Computed values

According to PBEsol ΔSCF on r²SCAN+rVV10 geometries, a surface Ta atom (bonded to 5 N, and to C of the adsorbate; 0.5 Å below the adsorbate-free surface's top heavy atom; one of 2 alike) beside intact adsorbed Ru(EtCp)2 on bare cubic TaN(100), distorted (coverage 0.65 per nm²) (remark: its lab check passed, but had no case like this; the thin slab distorts; the surface is metastable, as it has a lower form; a lower magnetic state wasn't used; partly dissociated, with a bond stretched by over 18%; the slab is probably too thin, so it may be 0.4 eV off; a bond of the surface opens) has a Ta 4f7/2 binding energy shift relative to the substrate peak of -0.18 eV.
According to r²SCAN ΔSCF on r²SCAN+rVV10 geometries, a Ta atom (in C16H41N4Ta; bonded to 4 N, and to O of the surface) of reacted Ta(NtBu)(NEt2)3 (turned into C16H41N4Ta (with H2 from the slab, on O)) on amorphous Al₂O₃ with 7.2 OH groups/nm² (coverage 0.45 per nm²) (remark: not checked against measurements; one small patch, and a learned potential made the glass; the surface is metastable, as it has a lower form; other products may be lower; less sure for a transition metal in a compound) has a core-level Ta 4f7/2 binding-energy shift (relative to Ta bonded to 4 N in gaseous Ta(NtBu)(NEt2)3) of 0.76 eV, an initial-state part of the Ta 4f7/2 shift (relative to Ta bonded to 4 N in gaseous Ta(NtBu)(NEt2)3) of 1.30 eV and a final-state (screening) part of the Ta 4f7/2 shift (relative to Ta bonded to 4 N in gaseous Ta(NtBu)(NEt2)3) of -0.54 eV.